DFT results

With PET-OMat-S (machine-learned potential), we obtain for the Ti-V-Co compound Ti4VCo (P4/mmm) a highest zone-centre vibration of the computed cell of 264.4 cm⁻¹. Calculations on MgCdPb4S2Se4 (Cm) with PET-MAD-S 1.6 (machine-learned potential) yield an energy of formation of -0.81 eV per atom. With PBEsol, we obtain for Zn6Te5O (P31m) a bulk modulus of 58 GPa. Calculations on VSnS2Se2 (Pm) (at 6 GPa) with HSE06+D3(BJ) yield a calculated band gap of 0.00 eV.